Relaxed structures from a DFT study of interstitial S at the 1/2⟨110⟩ 60° dislocation in Au (Fm-3m)

They can include metastable forms and reference structures, such as a clean host or a free molecule. Learned potentials proposed many of the starting structures, and made any amorphous part.

The defect in the dipole's cell (Au630S), relaxed in PBEsol with the first 408 atoms held:
631
Lattice="43.9403 0 -0.7218 1.2405 28.2963 0.7132 0 0 8.6613" pbc="T T T"
Au 20.598 1.246 -0.286
Au 22.343 3.484 -0.265
Au 42.462 10.467 -0.264
Au 44.093 12.923 -0.321
Au 24.117 5.735 -0.234
Au 30.933 7.942 -0.177
Au 25.957 8.037 -0.189
Au 40.888 8.031 -0.162
Au 37.557 10.347 -0.157
Au 39.202 12.779 -0.186
Au 39.33 5.637 -0.109
Au 35.922 7.942 -0.146
Au 32.637 10.303 -0.128
Au 27.719 10.375 -0.126
Au 42.842 3.41 -0.025
Au 24.541 12.894 -0.036
Au 21.354 15.452 0.074
Au 19.93 20.302 0.224
Au 3.418 10.666 0.269
Au 1.867 8.208 0.388
Au 1.799 15.387 0.369
Au 20.11 27.293 0.397
Au 0.494 5.775 0.713
Au 2.457 1.239 0.805
Au 4.097 3.591 0.917
Au 7.662 1.351 1.085
Au 18.012 1.334 1.193
Au 12.848 1.4 1.218
Au 19.751 3.582 1.217
Au 26.666 5.664 1.198
Au 21.545 5.822 1.233
Au 5.761 5.899 1.224
Au 43.357 8.107 1.224
Au 40.011 10.398 1.245
Au 41.647 12.837 1.196
Au 43.294 15.285 1.17
Au 9.334 3.659 1.262
Au 14.542 3.7 1.284
Au 36.798 5.597 1.295
Au 16.305 5.97 1.303
Au 33.429 7.931 1.283
Au 28.44 7.978 1.257
Au 38.409 7.977 1.301
Au 23.492 8.119 1.263
Au 18.646 8.322 1.307
Au 30.175 10.324 1.317
Au 35.1 10.313 1.308
Au 25.274 10.454 1.323
Au 43.805 1.14 1.448
Au 40.27 3.332 1.357
Au 41.872 5.698 1.374
Au 11.007 5.981 1.366
Au 9.122 8.33 1.445
Au 13.89 8.419 1.369
Au 20.42 10.669 1.357
Au 15.572 10.831 1.417
Au 26.977 12.796 1.392
Au 22.11 13.006 1.426
Au 10.721 10.801 1.496
Au 12.356 13.234 1.533
Au 17.24 13.196 1.471
Au 23.786 15.341 1.499
Au 18.917 15.545 1.533
Au 4.005 22.616 1.545
Au 2.067 27.171 1.468
Au 5.866 10.718 1.619
Au 7.485 13.149 1.627
Au 9.132 15.587 1.625
Au 14.023 15.634 1.564
Au 20.619 17.889 1.6
Au 10.79 18.008 1.618
Au 15.715 18.008 1.606
Au 7.477 20.34 1.625
Au 12.456 20.394 1.639
Au 9.081 22.722 1.625
Au 5.604 24.982 1.56
Au 7.237 27.334 1.633
Au 4.296 8.295 1.67
Au 4.246 15.476 1.737
Au 5.88 17.917 1.686
Au 2.531 20.204 1.712
Au 17.445 20.357 1.665
Au 14.144 22.739 1.703
Au 19.211 22.674 1.725
Au 10.732 25.063 1.705
Au 0.971 10.565 1.813
Au 2.598 13.026 1.765
Au 0.98 17.745 1.847
Au 20.953 24.951 1.775
Au 15.841 25.058 1.786
Au 12.407 27.382 1.825
Au 17.54 27.356 1.858
Au 1.488 3.501 2.22
Au 3.093 5.848 2.314
Au 5.052 1.319 2.366
Au 20.598 1.246 2.601
Au 10.262 1.38 2.627
Au 22.343 3.484 2.622
Au 6.723 3.623 2.591
Au 42.462 10.467 2.623
Au 44.093 12.923 2.566
Au 15.429 1.388 2.66
Au 11.938 3.695 2.737
Au 17.148 3.66 2.698
Au 24.117 5.735 2.653
Au 18.942 5.908 2.709
Au 30.933 7.942 2.711
Au 35.922 7.942 2.741
Au 25.957 8.037 2.698
Au 40.888 8.031 2.725
Au 21.054 8.219 2.725
Au 37.557 10.347 2.73
Au 39.202 12.779 2.701
Au 39.33 5.637 2.779
Au 8.383 5.939 2.796
Au 13.651 5.997 2.784
Au 11.514 8.386 2.846
Au 16.263 8.397 2.781
Au 32.637 10.303 2.759
Au 27.719 10.375 2.761
Au 22.843 10.556 2.78
Au 17.998 10.77 2.828
Au 42.842 3.41 2.863
Au 13.146 10.839 2.897
Au 24.541 12.894 2.851
Au 19.678 13.114 2.891
Au 14.798 13.238 2.943
Au 1.439 22.538 2.922
Au 3.031 24.902 2.941
Au 6.713 8.3 2.967
Au 8.297 10.752 2.992
Au 9.92 13.196 3.019
Au 21.354 15.452 2.961
Au 11.576 15.624 3.033
Au 16.472 15.608 2.99
Au 18.173 17.963 3.049
Au 6.548 22.679 3.028
Au 4.653 27.264 2.984
Au 5.044 13.1 3.134
Au 6.69 15.538 3.118
Au 8.333 17.971 3.086
Au 13.252 18.023 3.052
Au 4.998 20.283 3.091
Au 19.93 20.302 3.111
Au 9.963 20.378 3.069
Au 14.952 20.387 3.098
Au 11.613 22.74 3.112
Au 8.168 25.039 3.072
Au 3.418 10.666 3.156
Au 3.428 17.845 3.199
Au 16.676 22.719 3.165
Au 18.393 25.019 3.232
Au 13.289 25.069 3.204
Au 9.827 27.364 3.191
Au 1.867 8.208 3.275
Au 1.799 15.387 3.256
Au 20.11 27.293 3.284
Au 14.975 27.384 3.3
Au 0.494 5.775 3.6
Au 2.457 1.239 3.692
Au 4.097 3.591 3.804
Au 7.662 1.351 3.972
Au 18.012 1.334 4.08
Au 12.848 1.4 4.105
Au 19.751 3.582 4.104
Au 9.334 3.659 4.149
Au 26.666 5.664 4.085
Au 21.545 5.822 4.12
Au 5.761 5.899 4.111
Au 28.44 7.978 4.144
Au 43.357 8.107 4.111
Au 40.011 10.398 4.132
Au 41.647 12.837 4.083
Au 43.294 15.285 4.057
Au 40.27 3.332 4.244
Au 14.542 3.7 4.171
Au 36.798 5.597 4.182
Au 16.305 5.97 4.191
Au 33.429 7.931 4.17
Au 38.409 7.977 4.188
Au 23.492 8.119 4.15
Au 18.646 8.322 4.194
Au 30.175 10.324 4.204
Au 35.1 10.313 4.195
Au 25.274 10.454 4.21
Au 20.42 10.669 4.245
Au 43.805 1.14 4.335
Au 41.872 5.698 4.261
Au 11.007 5.981 4.253
Au 9.122 8.33 4.332
Au 13.89 8.419 4.257
Au 15.572 10.831 4.304
Au 26.977 12.796 4.279
Au 22.11 13.006 4.313
Au 10.721 10.801 4.383
Au 12.356 13.234 4.42
Au 17.24 13.196 4.358
Au 23.786 15.341 4.386
Au 18.917 15.545 4.42
Au 4.005 22.616 4.433
Au 5.604 24.982 4.447
Au 2.067 27.171 4.355
Au 5.866 10.718 4.506
Au 7.485 13.149 4.514
Au 9.132 15.587 4.512
Au 14.023 15.634 4.451
Au 20.619 17.889 4.487
Au 10.79 18.008 4.505
Au 15.715 18.008 4.493
Au 7.477 20.34 4.512
Au 12.456 20.394 4.526
Au 9.081 22.722 4.512
Au 7.237 27.334 4.52
Au 4.296 8.295 4.557
Au 4.246 15.476 4.624
Au 5.88 17.917 4.573
Au 2.531 20.204 4.599
Au 17.445 20.357 4.552
Au 14.144 22.739 4.59
Au 19.211 22.674 4.612
Au 10.732 25.063 4.592
Au 0.971 10.565 4.7
Au 2.598 13.026 4.652
Au 0.98 17.745 4.734
Au 20.953 24.951 4.662
Au 15.841 25.058 4.673
Au 12.407 27.382 4.712
Au 17.54 27.356 4.746
Au 1.488 3.501 5.107
Au 3.093 5.848 5.201
Au 5.052 1.319 5.253
Au 20.598 1.246 5.488
Au 10.262 1.38 5.514
Au 15.429 1.388 5.547
Au 22.343 3.484 5.51
Au 6.723 3.623 5.478
Au 24.117 5.735 5.54
Au 42.462 10.467 5.51
Au 44.093 12.923 5.453
Au 11.938 3.695 5.624
Au 17.148 3.66 5.586
Au 18.942 5.908 5.596
Au 30.933 7.942 5.598
Au 35.922 7.942 5.628
Au 25.957 8.037 5.586
Au 40.888 8.031 5.612
Au 21.054 8.219 5.612
Au 32.637 10.303 5.647
Au 37.557 10.347 5.617
Au 27.719 10.375 5.648
Au 39.202 12.779 5.588
Au 39.33 5.637 5.666
Au 8.383 5.94 5.683
Au 13.651 5.997 5.671
Au 11.514 8.386 5.733
Au 16.263 8.397 5.668
Au 22.843 10.556 5.667
Au 17.998 10.77 5.715
Au 24.541 12.894 5.738
Au 42.842 3.41 5.75
Au 13.145 10.839 5.784
Au 19.678 13.114 5.778
Au 14.798 13.238 5.83
Au 21.354 15.452 5.848
Au 1.439 22.538 5.809
Au 3.031 24.902 5.828
Au 6.713 8.3 5.855
Au 8.297 10.752 5.879
Au 9.92 13.196 5.906
Au 11.576 15.624 5.92
Au 16.472 15.608 5.877
Au 13.252 18.023 5.939
Au 18.173 17.963 5.936
Au 6.548 22.679 5.916
Au 4.653 27.264 5.871
Au 3.418 10.666 6.043
Au 5.044 13.1 6.021
Au 6.69 15.538 6.005
Au 8.333 17.971 5.973
Au 4.998 20.283 5.978
Au 19.93 20.302 5.998
Au 9.963 20.378 5.956
Au 14.952 20.387 5.985
Au 11.613 22.74 5.999
Au 8.168 25.039 5.959
Au 1.799 15.387 6.143
Au 3.428 17.845 6.086
Au 16.676 22.719 6.052
Au 18.393 25.019 6.119
Au 13.289 25.069 6.091
Au 9.827 27.364 6.078
Au 1.867 8.208 6.162
Au 20.11 27.293 6.171
Au 14.975 27.384 6.187
Au 0.494 5.775 6.487
Au 2.457 1.239 6.579
Au 4.097 3.591 6.692
Au 7.662 1.351 6.859
Au 43.294 15.285 6.944
Au 18.012 1.334 6.968
Au 12.848 1.4 6.992
Au 19.751 3.582 6.991
Au 9.334 3.659 7.037
Au 26.666 5.664 6.973
Au 21.545 5.822 7.007
Au 5.761 5.899 6.998
Au 28.44 7.978 7.031
Au 23.492 8.119 7.038
Au 43.357 8.107 6.999
Au 40.011 10.398 7.019
Au 41.647 12.837 6.971
Au 40.27 3.332 7.131
Au 14.542 3.7 7.058
Au 36.798 5.597 7.069
Au 41.872 5.698 7.149
Au 11.007 5.981 7.14
Au 16.305 5.97 7.078
Au 33.429 7.931 7.057
Au 38.409 7.977 7.075
Au 18.646 8.322 7.081
Au 13.89 8.419 7.144
Au 30.175 10.324 7.091
Au 35.1 10.313 7.083
Au 25.274 10.454 7.098
Au 20.42 10.669 7.131
Au 43.805 1.14 7.223
Au 9.122 8.33 7.219
Au 15.572 10.831 7.191
Au 26.977 12.796 7.167
Au 22.11 13.006 7.2
Au 17.24 13.196 7.245
Au 2.067 27.171 7.242
Au 10.721 10.801 7.27
Au 12.356 13.234 7.307
Au 23.786 15.341 7.274
Au 18.917 15.545 7.307
Au 14.023 15.634 7.338
Au 4.005 22.616 7.32
Au 5.604 24.982 7.334
Au 4.296 8.295 7.444
Au 5.866 10.718 7.393
Au 7.485 13.149 7.402
Au 9.132 15.587 7.399
Au 20.619 17.889 7.374
Au 10.79 18.008 7.392
Au 15.715 18.008 7.38
Au 7.477 20.34 7.399
Au 12.456 20.394 7.413
Au 17.445 20.357 7.439
Au 9.081 22.722 7.399
Au 7.237 27.334 7.407
Au 2.598 13.026 7.539
Au 4.246 15.476 7.511
Au 5.88 17.917 7.461
Au 2.531 20.204 7.486
Au 14.144 22.739 7.477
Au 19.211 22.674 7.499
Au 20.953 24.951 7.549
Au 10.732 25.063 7.479
Au 0.971 10.565 7.586
Au 0.98 17.745 7.621
Au 15.841 25.058 7.56
Au 12.407 27.382 7.599
Au 17.54 27.356 7.633
Au 1.488 3.502 7.994
Au 5.052 1.319 8.14
Au 3.093 5.848 8.088
Au 10.262 1.38 8.401
Au 15.429 1.388 8.434
Au 6.723 3.623 8.365
Au 11.938 3.695 8.511
Au 17.148 3.66 8.472
Au 18.942 5.908 8.483
Au 21.054 8.219 8.499
Au 8.383 5.939 8.569
Au 13.651 5.997 8.558
Au 11.514 8.386 8.62
Au 16.263 8.397 8.555
Au 22.843 10.556 8.554
Au 17.998 10.77 8.602
Au 6.713 8.3 8.741
Au 13.146 10.839 8.671
Au 19.678 13.114 8.665
Au 14.798 13.238 8.717
Au 1.439 22.538 8.695
Au 3.031 24.902 8.715
Au 8.297 10.752 8.766
Au 9.92 13.196 8.793
Au 11.576 15.624 8.807
Au 16.472 15.608 8.764
Au 13.252 18.023 8.826
Au 18.173 17.963 8.823
Au 9.963 20.378 8.843
Au 6.548 22.679 8.802
Au 8.168 25.039 8.846
Au 4.653 27.264 8.757
Au 5.044 13.1 8.908
Au 6.69 15.538 8.892
Au 8.333 17.971 8.86
Au 4.998 20.283 8.865
Au 14.952 20.387 8.872
Au 11.613 22.74 8.886
Au 16.676 22.719 8.939
Au 3.428 17.845 8.973
Au 18.393 25.019 9.006
Au 13.289 25.069 8.977
Au 9.827 27.364 8.965
Au 14.975 27.384 9.074
Au 30.9 0.927 -0.343
Au 25.765 1.073 -0.346
Au 27.494 3.327 -0.296
Au 36.048 0.964 -0.214
Au 32.59 3.244 -0.244
Au 29.209 5.616 -0.231
Au 34.268 5.581 -0.179
Au 40.852 15.203 -0.204
Au 42.483 17.641 -0.232
Au 41.227 1.065 -0.061
Au 37.701 3.289 -0.142
Au 29.419 12.724 -0.065
Au 34.313 12.686 -0.104
Au 35.973 15.097 -0.088
Au 37.62 17.509 -0.067
Au 39.225 19.971 -0.087
Au 31.095 15.082 -0.018
Au 26.217 15.229 0.033
Au 32.772 17.458 0.015
Au 27.91 17.566 0.092
Au 23.056 17.776 0.14
Au 29.646 19.904 0.146
Au 34.426 19.9 0.063
Au 24.818 20.106 0.196
Au 26.676 22.427 0.227
Au 37.718 22.387 0.264
Au 21.713 22.6 0.276
Au 28.606 24.702 0.281
Au 34.008 24.68 0.323
Au 23.497 24.884 0.314
Au 30.418 26.944 0.314
Au 25.255 27.133 0.342
Au 31.445 22.209 0.413
Au 39.241 24.732 0.431
Au 35.64 26.955 0.393
Au 42.81 22.475 0.6
Au 40.846 27.038 0.581
Au 44.399 24.821 0.696
Au 28.342 0.991 1.089
Au 23.181 1.162 1.125
Au 33.471 0.933 1.163
Au 30.047 3.275 1.163
Au 35.142 3.259 1.248
Au 24.924 3.402 1.155
Au 31.74 5.588 1.234
Au 41.62 20.014 1.229
Au 38.634 1.004 1.311
Au 36.76 12.719 1.305
Au 38.411 15.148 1.305
Au 40.048 17.575 1.297
Au 31.866 12.686 1.362
Au 33.537 15.073 1.391
Au 35.194 17.499 1.429
Au 36.812 19.976 1.443
Au 28.652 15.133 1.453
Au 30.334 17.473 1.506
Au 25.486 17.668 1.561
Au 32.059 19.813 1.563
Au 27.235 20.004 1.618
Au 35.052 22.339 1.571
Au 22.38 20.202 1.656
Au 29.107 22.338 1.715
Au 24.206 22.518 1.701
Au 31.301 24.617 1.723
Au 26.059 24.802 1.734
Au 40.226 22.423 1.823
Au 36.627 24.668 1.766
Au 33.02 26.931 1.763
Au 27.839 27.046 1.758
Au 22.677 27.217 1.815
Au 38.241 26.981 1.922
Au 41.816 24.759 2.019
Au 43.428 27.091 2.116
Au 25.763 1.078 2.542
Au 44.037 20.096 2.537
Au 30.907 0.951 2.55
Au 27.496 3.327 2.591
Au 32.593 3.257 2.643
Au 36.049 0.959 2.673
Au 37.702 3.288 2.747
Au 29.21 5.617 2.658
Au 34.269 5.585 2.708
Au 40.854 15.2 2.682
Au 42.486 17.638 2.653
Au 41.224 1.063 2.825
Au 29.417 12.72 2.822
Au 34.314 12.691 2.782
Au 35.975 15.104 2.794
Au 37.614 17.553 2.807
Au 39.209 19.982 2.797
Au 31.093 15.071 2.871
Au 26.217 15.226 2.92
Au 32.775 17.438 2.913
Au 34.433 19.948 2.948
Au 27.908 17.561 2.978
Au 23.055 17.775 3.027
Au 29.655 19.918 3.025
Au 32.498 22.303 3.044
Au 24.811 20.103 3.084
Au 26.669 22.435 3.13
Au 37.648 22.377 3.11
Au 33.997 24.638 3.133
Au 28.669 24.733 3.15
Au 21.715 22.6 3.161
Au 23.502 24.884 3.2
Au 30.445 26.961 3.186
Au 25.255 27.136 3.227
Au 39.22 24.71 3.323
Au 35.643 26.936 3.283
Au 42.82 22.473 3.479
Au 40.839 27.03 3.467
Au 44.404 24.823 3.583
Au 33.47 0.938 4.044
Au 28.341 0.995 3.977
Au 23.181 1.162 4.013
Au 24.924 3.402 4.044
Au 30.049 3.273 4.054
Au 35.14 3.261 4.134
Au 31.741 5.588 4.125
Au 41.627 20.003 4.105
Au 38.633 1.003 4.196
Au 36.759 12.721 4.191
Au 38.41 15.151 4.183
Au 40.05 17.568 4.174
Au 31.866 12.685 4.251
Au 28.652 15.135 4.341
Au 33.539 15.068 4.283
Au 35.195 17.502 4.3
Au 36.813 19.974 4.342
Au 30.334 17.48 4.387
Au 25.486 17.669 4.449
Au 32.054 19.835 4.404
Au 27.237 20.006 4.498
Au 22.38 20.202 4.544
Au 29.137 22.334 4.495
Au 35.038 22.333 4.466
Au 31.303 24.626 4.543
Au 24.204 22.518 4.589
Au 26.053 24.804 4.618
Au 33.024 26.933 4.636
Au 27.836 27.048 4.638
Au 40.27 22.416 4.697
Au 36.635 24.649 4.664
Au 22.677 27.217 4.702
Au 38.238 26.979 4.806
Au 41.822 24.763 4.902
Au 43.43 27.094 5.003
Au 30.903 0.927 5.445
Au 25.765 1.072 5.43
Au 44.035 20.097 5.426
Au 32.59 3.246 5.532
Au 27.494 3.327 5.48
Au 29.209 5.616 5.544
Au 42.483 17.639 5.542
Au 36.042 0.963 5.559
Au 37.7 3.288 5.634
Au 34.267 5.581 5.597
Au 40.852 15.202 5.569
Au 41.226 1.065 5.712
Au 29.418 12.724 5.709
Au 34.315 12.686 5.67
Au 35.973 15.099 5.678
Au 37.62 17.511 5.682
Au 39.24 19.947 5.669
Au 31.519 22.193 5.742
Au 31.094 15.084 5.757
Au 26.218 15.229 5.808
Au 32.769 17.458 5.8
Au 34.42 19.899 5.834
Au 27.91 17.569 5.864
Au 23.056 17.777 5.914
Au 29.647 19.91 5.906
Au 34.013 24.66 5.947
Au 24.819 20.107 5.969
Au 26.678 22.43 6.017
Au 37.773 22.351 5.954
Au 21.713 22.599 6.046
Au 28.604 24.706 6.008
Au 23.494 24.884 6.088
Au 30.415 26.955 6.056
Au 25.254 27.134 6.115
Au 39.238 24.723 6.211
Au 35.632 26.949 6.16
Au 42.819 22.474 6.375
Au 40.843 27.036 6.355
Au 44.402 24.823 6.47
Au 33.446 0.911 6.932
Au 28.337 0.985 6.865
Au 23.181 1.161 6.899
Au 30.045 3.27 6.939
Au 24.924 3.401 6.93
Au 35.133 3.252 7.022
Au 31.74 5.584 7.011
Au 41.625 20.011 7.002
Au 38.636 1.007 7.083
Au 31.865 12.687 7.136
Au 36.759 12.72 7.079
Au 38.411 15.141 7.074
Au 40.046 17.568 7.07
Au 28.652 15.135 7.226
Au 33.536 15.066 7.167
Au 35.191 17.47 7.195
Au 36.858 19.843 7.203
Au 30.334 17.482 7.278
Au 25.487 17.671 7.335
Au 32.045 19.874 7.323
Au 35.425 22.188 7.323
Au 27.244 20.01 7.388
Au 22.383 20.202 7.431
Au 29.159 22.341 7.417
Au 24.195 22.517 7.476
S 33.141 22.868 7.454
Au 31.09 24.634 7.46
Au 36.628 24.686 7.547
Au 26.047 24.801 7.506
Au 32.98 26.851 7.521
Au 27.836 27.035 7.53
Au 40.245 22.421 7.599
Au 22.679 27.218 7.589
Au 38.24 26.993 7.692
Au 41.824 24.763 7.79
Au 43.431 27.094 7.891
Au 44.034 20.099 8.315
